Calculated properties

Task: estimate the r2SCAN+rVV10 result for the reaction Nb-O + H2O → Nb-OH + H-O of one molecule with one Nb-O bond in glassy Nb2O5 (at one 3.99 Å bond picked for a low transition state, with the attacked Nb bonded to 6 O, and the leaving O to 2 Nb at angles of 55° and 167° to the bond, before the molecule comes) (remark: a learned potential made the glass).
Answer: net charge on the attacked Nb by Bader partitioning 2.81 e and atoms-in-molecules (AIM) net charge of the leaving oxygen -1.05 e